At the HSE06 hybrid DFT level, triclinic AuIBr2Cl2 [P-1] shows a calculated E_gap of 1.27 eV.